Within G0W0 with the Wannier-Mott model (from r²SCAN), BaIn4Se7 in Pc (remark: with the binding by the Wannier-Mott model) is found to have a calculated optical gap E_opt from G_0W_0 plus the Bethe-Salpeter equation of 2.57 eV and a lowest direct exciton energy (G0W0+BSE) of 2.57 eV.

Within G0W0 with the Bethe-Salpeter equation (from r²SCAN), Lu3O6Y in Ia-3 is found to have a calculated optical gap E_opt from G_0W_0 plus the Bethe-Salpeter equation of 5.68 eV, a lowest direct exciton energy (G0W0+BSE) of 5.69 eV and a calculated E_b of the optical-gap exciton of 0.37 eV.

Al2MgSb2Te2Zn in P21 was studied in G0W0 with the Wannier-Mott model (from r²SCAN) (remark: with the binding by the Wannier-Mott model), where its calculated optical gap E_opt from G_0W_0 plus the Bethe-Salpeter equation equals 2.56 eV and its lowest direct exciton energy (G0W0+BSE) equals 2.56 eV.

Within G0W0 with the Bethe-Salpeter equation (from r²SCAN), Pb4Hf3TiO12 in Pm (remark: only a floor, since the binding energy is only a ceiling) is found to have a calculated optical gap E_opt from G_0W_0 plus the Bethe-Salpeter equation of 3.88 eV.